First-principles data

Task: estimate the rev-vdW-DF2//PBE0-D3(BJ) result for the gas-phase reaction CH3CHCH2 → CH2CH + CH3 (remark: not checked against measurements).
Answer: ΔH_298K of reaction 417.4 kJ/mol